Simulation summary

Calculations on manganese phosphorus triselenide in R-3, rhombohedral (+3% shear strain between [11-20] and [1-100]) with DFT-LDA (remark: doubtful: the k-points may have missed a band edge, or a crossing of bands) yield an effective mass of electrons of 1.35 m0.

Calculations on ordered Hf0.5Ti0.5Br4 in P2, monoclinic with PBE+D3(BJ) (remark: doubtful) yield an effective mass of electrons of 3.35 m0.